Computed values

r2SCAN+rVV10 run on w-AlN with 6.25% O on the anion sublattice and 2.08% compensating vacancies on the cation sublattice, (0001)-oriented film, -1% biaxial strain, Al47N45O3 supercell finished: average Bader charge of Al = 2.50 e